unsupported (001) nanosheet comprising 6 cationic layers of m-HfO2 (P21/c), 2×1 cell, bare, 2 Nd_Hf + 1 V_O per 53 Å² cell, dopants in the second cation layer by one-shot HSE06 on r2SCAN+rVV10 orbitals and geometries (remark: the same calculation in r2SCAN+rVV10 missed its lab check; the doped film is only metastable with the dopants in the middle) → Nd segregation energy relative to the central layer of the film, negative for favorable segregation -0.253 eV per Nd